First-principles data

At the rev-vdW-DF2//r2SCAN+rVV10 level, H2O2 on hydroxylated α-quartz SiO2(0001) with 9.7 geminal (Q2) silanols per nm² (molecular adsorbate, areal density 0.70 nm⁻²) (remark: the same calculation in r2SCAN+rVV10 missed its lab check) shows an adsorption energy (negative if bound) of -0.56 eV.